compound & case & method & remark & result \\
\hline
α-cristobalite SiO$_2$(101) with a single-silanol density of 4.9 nm⁻² & band of the Si-O stretch of OH bonded to Si (mixed with the motion of the slab's own bonds; one mode per cell) at the reacting site before the step O-HfCl3* + H2 → O-HfHCl2* + HCl (earlier: HfCl4 binds at O-H and loses Cl as HCl), slab model with a cell area of 1.6 nm² & r2SCAN+rVV10 & - & d$_{avg}$ of the bonds involved in the stretching mode 1.634 angstrom; Cartesian spring constant between the bonded atoms along the internuclear axis 25.3 eV/Å²; relative weight of the specified vibration in the band 73 % \\
bare Ru(0001) & band of the C-C stretch of CH bonded to two C and two Ru (mixed with the bend of CH bonded to two C and Ru; the higher in wavenumber of 2 such; one mode per cell) at the reacting site after the step RuCp2 → C10H9Ru* + H* (RuCp2 dissociates at a C-H bond of a ring), 1.0 nm² cell & rev-vdW-DF2 & the product may have lower forms & d$_{avg}$ of the bonds involved in the stretching mode 1.506 angstrom \\
Si(111), with one OH on each top Si atom & band of the Si-O stretch of OH bonded to Si (5 modes per cell) at the reacting site before the step O-H* + SiMe3(NMe2) → O-SiMe3* + HNMe2, 1.2 nm² cell & rev-vdW-DF2 & an idealized termination & d$_{avg}$ of the bonds involved in the stretching mode 1.688 angstrom \\